First-principles data

The reaction O-ZnCl* + H2O → O-Zn(OH)* + HCl (co-reactant's ligand exchange; following O-H* + ZnCl2 → O-ZnCl* + HCl; the grafted Zn is bonded to one O and one OH of the surface) on α-cristobalite SiO2(101) with 4.9 single silanols per nm² (1.63 nm² cell) was studied in transition-state theory on HSE06-D3(BJ)//r2SCAN+rVV10 with a ωB97M-V cluster correction (remark: r2SCAN+rVV10 missed its lab check on barriers; the products lie above the transition state), where its log10 of the reaction rate per free site (s⁻¹) from the gas phase at 1 Torr and 200 °C equals -4.4, its log10 of the reaction rate per free site (s⁻¹) from the gas phase at 1 Torr and 300 °C equals -3.4, its log10 of the reaction rate per free site (s⁻¹) from the gas phase at 1 Torr and 400 °C equals -2.6, its log10(k/s⁻¹) from the adsorbed state at 100 °C equals -8.3, its log10(k/s⁻¹) from the adsorbed state at 200 °C equals -4.0 and its log10(k/s⁻¹) from the adsorbed state at 300 °C equals -1.2.